Simulation summary

| Compound | Symmetry | Case | Method | Remark | Result |
|---|---|---|---|---|---|
| non-crystalline SnO₂ | - | one Ar atom | transition-state theory on PBE0-D3(BJ) on r2SCAN+rVV10 geometries | not checked against measurements; a learned potential made the glass; uncertain by an order of magnitude or more; a real film may be far more permeable; in some cells a lower path may be missing, or what the saddle joins is unconfirmed, or the top is approximate, as no saddle converged | 5-cell median of log₁₀ permeability at 25 °C in the dilute limit, with permeability in mol·m/(m²·s·Pa) -101.2; 5-cell median of log₁₀ permeability at 200 °C in the dilute limit, with permeability in mol·m/(m²·s·Pa) -69.1; 5-cell median of log₁₀ permeability at 400 °C in the dilute limit, with permeability in mol·m/(m²·s·Pa) -52.9 |
| θ-Al₂O₃ | C2/m, #12 | Taᵢ diffusion, path: the lowest for long-range travel along one line, charge +2 | r2SCAN | a rival form or path lies close; not checked against measurements | ΔVm (> 0 if the migration barrier rises under compression) 0.3 Å³ |
| amorphous In-Ga-O with In:Ga = 1:5 | - | O atom (bonded to 2 In and 2 Ga; 2.61 Å from the defect) at an O vacancy holding one H (charge -1; as H on metal; the missing O was bonded to 4 Ga; nearest metals Ga at 1.4 Å, Ga at 1.8 Å, Ga at 2.3 Å, Ga at 2.5 Å and Ga at 3.3 Å) | r2SCAN | not checked against measurements; a learned potential made the glass; it may ionize in a larger cell; metals trap two of the electrons, and in HSE06 such forms are almost never as stable as charge +1; without the cell's charged background, about 0.2 eV higher per unit of positive charge; with the core hole its sign may differ | O 1s XPS binding energy shift (initial-state approximation) referenced to the mean of all O sites in the defect-free film -0.19 eV; defect-induced initial-state shift in the O 1s binding energy of the same atom -0.40 eV |
| reaction Ir(CH2CHCH2)3(g) → Ir(s) + CH2CCH2(g) + 3 C2H2(g) + 5/2 H2(g) | - | - | r2SCAN+rVV10//rev-vdW-DF2 | this method missed its lab check, putting depositions too far uphill | ΔE_elec of reaction 8.10 eV; reaction free energy ΔG(T = 200 °C, pi = 1 bar for each gas) 3.30 eV; reaction free energy ΔG(T = 300 °C, pi = 1 bar for each gas) 2.47 eV; reaction free energy ΔG(T = 400 °C, pi = 1 bar for each gas) 1.63 eV |